r²SCAN ΔSCF on r²SCAN+rVV10 geometries gives a C atom (bonded to 3 H and Al) of intact adsorbed AlMe on α-cristobalite SiO2(101) slab with single (Q3) silanols at a coverage of 4.9 nm⁻² (surface concentration Γ = 0.61 nm⁻²) (remark: not checked against measurements) a core-level C 1s binding-energy shift (relative to C bonded to 3 H and Al in gaseous AlMe) of -1.01 eV, an initial-state part of the C 1s shift (relative to C bonded to 3 H and Al in gaseous AlMe) of -0.23 eV and a final-state (screening) part of the C 1s shift (relative to C bonded to 3 H and Al in gaseous AlMe) of -0.78 eV. r²SCAN ΔSCF on r²SCAN+rVV10 geometries predicts that a C atom (in C2H6Si; bonded to 3 H and Si; one of 2 alike) of the adsorbed product of the step SiMe3* → SiMe2* + Me* (earlier: SiMe3(NMe2) dissociates at its bond to NMe2) on bare Al(111) slab (surface concentration Γ = 0.91 nm⁻²) (remark: not checked against measurements; the product may have lower forms) has a core-level C 1s binding-energy shift (relative to C bonded to 3 H and Si in gaseous SiMe3(NMe2), after adding the adsorbate-free surface's work function) of -1.77 eV, an initial-state part of the C 1s shift (relative to C bonded to 3 H and Si in gaseous SiMe3(NMe2), after adding the adsorbate-free surface's work function) of 0.65 eV and a final-state (screening) part of the C 1s shift (relative to C bonded to 3 H and Si in gaseous SiMe3(NMe2), after adding the adsorbate-free surface's work function) of -2.42 eV. r²SCAN ΔSCF on r²SCAN+rVV10 geometries gives a C atom (in C2H2; bonded to H and C, and to Si of the surface; one of 2 alike) of reacted C2H2 (inserted into a surface Si-Si bond) on H/Si(100)-(2×1) (1 ML, one H per dimer atom) (surface concentration Γ = 0.85 nm⁻²) (remark: not checked against measurements; other products may be lower; less sure, as electrons probably drifted into a level that the hole pulls down) a core-level C 1s binding-energy shift (relative to C bonded to H and C in gaseous C2H2) of -2.89 eV and a final-state (screening) part of the C 1s shift (relative to C bonded to H and C in gaseous C2H2) of -3.29 eV. PBEsol ΔSCF on r²SCAN+rVV10 geometries predicts that a C atom (bonded to H and 2 C; one of 4 alike) of intact adsorbed InCp on amorphous InGaZnO4 bearing 6.9 OH groups per square nanometer (surface concentration Γ = 0.86 nm⁻²) (remark: not checked against measurements; one small patch, and a learned potential made the glass; the surface is metastable, as it has a lower form; partly dissociated, with a bond stretched by over 18%) has a core-level C 1s binding-energy shift (relative to C bonded to H, 2 C and In in gaseous InCp) of -1.42 eV. r²SCAN ΔSCF predicts that C on O's site in monoclinic HfO2 (space group P21/c) (charge -2, on the O site with 4 Hf at 2.14 to 2.25 Å, atom: C with 4 Hf at 2.10 to 2.15 Å and 2 O at 2.63 to 2.68 Å, part of the defect) (remark: such values missed their lab check) has a core-level C 1s binding-energy shift (relative to interstitial C at charge +4) of -12.43 eV, an initial-state part of the C 1s shift (relative to interstitial C at charge +4) of -10.94 eV and a final-state (screening) part of the C 1s shift (relative to interstitial C at charge +4) of -1.49 eV. HSE06 ΔSCF on r²SCAN+rVV10 geometries gives a C atom (in C2H5Al; bonded to 3 H and C) of the adsorbed product of the step N-H* + N-AlEt2* → (N)2AlEt* + C2H6 (earlier: AlEt3 monomer binds at N-H and loses Et as C2H6) on AlN(10-10) with one NH2 adsorbed at each top-layer Al site and one H at each top-layer N site (surface concentration Γ = 1.08 nm⁻²) (remark: not checked against measurements; the product may have lower forms) a core-level C 1s binding-energy shift (relative to C bonded to 3 H and C in gaseous AlEt3) of -1.23 eV. r²SCAN ΔSCF on r²SCAN+rVV10 geometries predicts that a C atom (bonded to H, 2 C and Hf; one of 5 alike) of intact adsorbed HfCp(NMe2)3 on bare Ru(0001) slab (surface concentration Γ = 0.99 nm⁻²) (remark: not checked against measurements; the hole is probably overscreened in this small cell; a charge-transfer final state, so the main line may lie higher) has a core-level C 1s binding-energy shift (relative to C bonded to H, 2 C and Hf in gaseous HfCp(NMe2)3, after adding the adsorbate-free surface's work function) of 0.34 eV and a final-state (screening) part of the C 1s shift (relative to C bonded to H, 2 C and Hf in gaseous HfCp(NMe2)3, after adding the adsorbate-free surface's work function) of -1.61 eV. PBEsol ΔSCF on r²SCAN+rVV10 geometries gives a C atom (bonded to O and 2 C, and to Ti of the surface) of intact adsorbed acetone on bare TiN(100) surface (surface concentration Γ = 0.86 nm⁻²) (remark: not checked against measurements) a core-level C 1s binding-energy shift (relative to C bonded to O and 2 C in gaseous acetone, after adding the adsorbate-free surface's work function) of -5.98 eV. r²SCAN ΔSCF on r²SCAN+rVV10 geometries predicts that a C atom (in CH3In; bonded to 3 H and In) of reacted InMe3 (split into CH3In (on W) and 2 × CH3 (on W)) on bare W(110) slab (surface concentration Γ = 0.88 nm⁻²) (remark: not checked against measurements; other products may be lower; a charge-transfer final state, so the main line may lie higher) has a core-level C 1s binding-energy shift (relative to C bonded to 3 H and In in gaseous InMe3, after adding the adsorbate-free surface's work function) of -0.90 eV and a final-state (screening) part of the C 1s shift (relative to C bonded to 3 H and In in gaseous InMe3, after adding the adsorbate-free surface's work function) of -2.05 eV. PBEsol ΔSCF on r²SCAN+rVV10 geometries predicts that a C atom (in C12H33HfN4; bonded to 3 H and C; 1.1 Å above the adsorbate-free surface's top heavy atom) of reacted Hf(NEtMe)4 (turned into C12H33HfN4 (with H from the slab, on O)) on amorphous Al2O3 bearing 7.2 OH groups per square nanometer (surface concentration Γ = 0.45 nm⁻²) (remark: not checked against measurements; one small patch, and a learned potential made the glass; the surface is metastable, as it has a lower form; other products may be lower) has a core-level C 1s binding-energy shift (relative to C bonded to 3 H and C in gaseous Hf(NEtMe)4) of 0.25 eV. r²SCAN ΔSCF on r²SCAN+rVV10 geometries predicts that a C atom (bonded to O and 2 C; one of 2 alike) of intact adsorbed acetylacetone (enol) on bare Cu(111) slab (surface concentration Γ = 1.14 nm⁻²) (remark: not checked against measurements) has a core-level C 1s binding-energy shift (relative to C bonded to O and 2 C in gaseous Hacac, 1.25, 1.43 and 1.50 Å from its heavy neighbours, after adding the adsorbate-free surface's work function) of -2.16 eV, an initial-state part of the C 1s shift (relative to C bonded to O and 2 C in gaseous Hacac, 1.25, 1.43 and 1.50 Å from its heavy neighbours, after adding the adsorbate-free surface's work function) of 1.39 eV and a final-state (screening) part of the C 1s shift (relative to C bonded to O and 2 C in gaseous Hacac, 1.25, 1.43 and 1.50 Å from its heavy neighbours, after adding the adsorbate-free surface's work function) of -3.55 eV. r²SCAN ΔSCF on r²SCAN+rVV10 geometries gives a C atom (bonded to H and 2 C, and to Ni of the surface) of intact adsorbed acetylacetone (enol) on bare NiSi (010) substrate (Pnma axes, b < a, c) (surface concentration Γ = 0.89 nm⁻²) (remark: not checked against measurements; the thin slab distorts; the surface is metastable, as it has a lower form) a core-level C 1s binding-energy shift (relative to C bonded to H and 2 C in gaseous Hacac, after adding the adsorbate-free surface's work function) of -0.72 eV, an initial-state part of the C 1s shift (relative to C bonded to H and 2 C in gaseous Hacac, after adding the adsorbate-free surface's work function) of 1.95 eV and a final-state (screening) part of the C 1s shift (relative to C bonded to H and 2 C in gaseous Hacac, after adding the adsorbate-free surface's work function) of -2.67 eV. HSE06 ΔSCF on r²SCAN+rVV10 geometries predicts that a C atom (in C7H13HfN2; bonded to 3 H and N; one of 2 alike) of the adsorbed product of the step N-Hf(C5H5)(NMe2)2* + NH3 → N-Hf(C5H5)(NH2)(NMe2)* + HNMe2 (earlier: HfCp(NMe2)3 binds at N-H and loses NMe2 as HNMe2) on β-Si3N4(0001) with 6.0 NH2 and 6.0 NH per nm² (coverage 0.67 per nm²) (remark: not checked against measurements; the product may have lower forms) has a core-level C 1s binding-energy shift (relative to C bonded to 3 H and N in gaseous HfCp(NMe2)3) of -1.04 eV. RPBE ΔSCF on r²SCAN+rVV10 geometries gives a C atom (bonded to H, 2 C and Ru; one of 4 alike) of intact adsorbed Ru(EtCp)2 on bare Mo(110) slab (surface concentration Γ = 0.89 nm⁻²) (remark: not checked against measurements; partly dissociated, with a bond stretched by over 18%) a core-level C 1s binding-energy shift (relative to C bonded to H, 2 C and Ru in gaseous Ru(EtCp)2, 1.43, 1.43 and 2.18 Å from its heavy neighbours, after adding the adsorbate-free surface's work function) of -0.84 eV. r²SCAN ΔSCF on r²SCAN+rVV10 geometries gives a C atom (in C10H10Co2O4; bonded to O and Co, and to Rh of the surface) of reacted dicobalt hexacarbonyl tert-butylacetylene (split into C10H10Co2O4 (on Rh) and 2 × CO (on Rh)) on bare Rh(111) (coverage 1.01 per nm²) (remark: not checked against measurements; other products may be lower) a core-level C 1s binding-energy shift (relative to C bonded to O and Co in gaseous CCTBA, after adding the adsorbate-free surface's work function) of -2.81 eV, an initial-state part of the C 1s shift (relative to C bonded to O and Co in gaseous CCTBA, after adding the adsorbate-free surface's work function) of -0.20 eV and a final-state (screening) part of the C 1s shift (relative to C bonded to O and Co in gaseous CCTBA, after adding the adsorbate-free surface's work function) of -2.61 eV. PBEsol ΔSCF on r²SCAN+rVV10 geometries gives a C atom (bonded to H, 2 C and Co; one of 5 alike) of intact adsorbed CoCp(CO)2 on bare RuAl(110) (coverage 1.00 per nm²) (remark: not checked against measurements) a core-level C 1s binding-energy shift (relative to C bonded to H, 2 C and Co in gaseous CoCp(CO)2, after adding the adsorbate-free surface's work function) of -1.55 eV.